Task: estimate the rev-vdW-DF2 result for the dissociation step *RuH₂(PF₃)₄ → *RuH₂(PF₃)₃ + *PF₃ on the (110) facet of RuAl terminated by both Al and Ru (remark: this method missed its lab check; only an estimate, as no saddle converged).
Answer: ETS − E(gas-phase reactant) -0.90 eV

Q: What does rev-vdW-DF2 give for the band of the symmetric Ru-Si stretch of SiH bonded to three Ru (one mode per cell) at the reacting site after the step SiH3* → SiH2* + H* (earlier: SiH4 dissociates at its bond to H) on bare Ru(0001) (1.0 nm² cell) (remark: other bonds also changed, which the equation doesn't show; the product may have lower forms)?
A: The average bond length for the stretching mode is 2.364 Å.

Task: estimate the HISS result for the H interstitial next to substitutional N on the O site in B4 zinc oxide (total magnetic moment 1 μB for q = +1 and 0 μB for q = 0, metastable configuration at q = 0) (remark: this method missed its lab check).
Answer: charge-state transition level (0/+1) referenced to the VBM 0.99 eV and charge-state transition level (0/+1) under the CBM 2.47 eV

Task: estimate the binary-encounter-Bethe (BEB) theory on G0W0 levels//ωB97X-D3(BJ) result for gaseous TaF5(NCMe) (name: (acetonitrile)pentafluorotantalum) (remark: not checked against measurements).
Answer: electron-impact ionization rate constant (Maxwellian EEDF, Te = 2 eV) 5.6e-17 m³/s, electron-impact ionization rate constant (Maxwellian EEDF, Te = 3 eV) 8.9e-16 m³/s, electron-impact ionization rate constant (Maxwellian EEDF, Te = 5 eV) 9.6e-15 m³/s and electron-impact ionization rate constant (Maxwellian EEDF, Te = 10 eV) 7.2e-14 m³/s

Q: What does optB88-vdW//rev-vdW-DF2 give for NH₂NH(ads) → NHNH(ads) + H(ads) on the Rh(100) surface (remark: the same calculation in rev-vdW-DF2 missed its lab check)?
A: The activation barrier relative to the adsorbed reactant is 0.68 eV.

Q: What does r2SCAN+rVV10 give for the reaction Si(OEt)4 → Si(OEt)3* + OEt* (dissociative adsorption) on clean Si(100) p(2×2) with buckled dimers (simulation box cross-sectional area: 1.18 nm2)?
A: The surface-normal dipole of the simulation cell at the TS minus that of the surface before reaction (positive outwards) is 0.56 e Å, the Hirshfeld partial charge of the reacting O at the TS is -0.14 e and the outward dipole moment change of the cell, from the pre-step surface to the adsorbed products is 0.80 e Å.

Task: estimate the r2SCAN+rVV10 result for the reaction Al-O + NH3 → Al-NH2 + H-O of one molecule with one Al-O bond in amorphous LaAlO3 (lowest found in a search over such bonds) (remark: this method missed its lab check on reaction energies; a learned potential made the glass; the search is unsure in glasses with a metal).
Answer: reaction energy relative to the gas-phase molecule and the pristine glass (negative = exothermic) -0.10 eV

Task: estimate the PBE0-D3(BJ)//ωB97X-D3(BJ) result for a reaction intermediate of CuI + Al(C₂H₅)₃ → Cu(C₂H₅) + Al(C₂H₅)₂I (ligand exchange, gas phase) (S = 0, new bonds formed and old bonds not yet broken) (remark: not checked against measurements).
Answer: H(298 K) − ΣH(free reactants, 298 K) -146.0 kJ mol⁻¹